DFT results

tetragonal Ta5Cu4Si4 (space group No. 87); r2SCAN; plasma frequency: 2.65 eV; rms Fermi velocity: 3.91 ×10⁵ m/s; resistivity times mean free path: 28.4 ×10⁻¹⁶ Ω m²; lowest plasma frequency: 2.48 eV; highest plasma frequency: 2.97 eV; resistivity times mean free path along best axis: 23.5 ×10⁻¹⁶ Ω m²
LuNi7O12 (space group Im-3); r2SCAN+U; plasma frequency: 2.61 eV; rms Fermi velocity: 3.93 ×10⁵ m/s; resistivity times mean free path: 31.1 ×10⁻¹⁶ Ω m²; spin polarisation of current: 100 %
tetragonal ScIrAl5 (space group No. 123); r2SCAN; plasma frequency: 4.74 eV; rms Fermi velocity: 7.32 ×10⁵ m/s; resistivity times mean free path: 16.5 ×10⁻¹⁶ Ω m²; lowest plasma frequency: 3.69 eV; highest plasma frequency: 5.19 eV; resistivity times mean free path along best axis: 14.0 ×10⁻¹⁶ Ω m²
orthorhombic Ni3Ge2 (space group No. 63); r2SCAN; plasma frequency: 5.38 eV; rms Fermi velocity: 6.12 ×10⁵ m/s; resistivity times mean free path: 10.8 ×10⁻¹⁶ Ω m²; lowest plasma frequency: 4.46 eV; highest plasma frequency: 6.79 eV; resistivity times mean free path along best axis: 7.46 ×10⁻¹⁶ Ω m²
cubic ScNiCuSn (space group No. 216); r2SCAN; plasma frequency: 3.87 eV; rms Fermi velocity: 4.96 ×10⁵ m/s; resistivity times mean free path: 16.5 ×10⁻¹⁶ Ω m²
VW4Cr3 (space group P4/mmm); r2SCAN; plasma frequency: 5.23 eV; rms Fermi velocity: 5.12 ×10⁵ m/s; resistivity times mean free path: 10.3 ×10⁻¹⁶ Ω m²; lowest plasma frequency: 4.85 eV; highest plasma frequency: 5.41 eV; resistivity times mean free path along best axis: 9.82 ×10⁻¹⁶ Ω m²
orthorhombic Rh6Zn5Sn (space group No. 65); r2SCAN; plasma frequency: 5.79 eV; rms Fermi velocity: 7.14 ×10⁵ m/s; resistivity times mean free path: 11.0 ×10⁻¹⁶ Ω m²; lowest plasma frequency: 5.61 eV; highest plasma frequency: 6.09 eV; resistivity times mean free path along best axis: 10.1 ×10⁻¹⁶ Ω m²
Pt2Zn2Ga (space group P-3m1); r2SCAN; plasma frequency: 6.84 eV; rms Fermi velocity: 8.63 ×10⁵ m/s; resistivity times mean free path: 9.56 ×10⁻¹⁶ Ω m²; lowest plasma frequency: 5.89 eV; highest plasma frequency: 7.27 eV; resistivity times mean free path along best axis: 8.54 ×10⁻¹⁶ Ω m²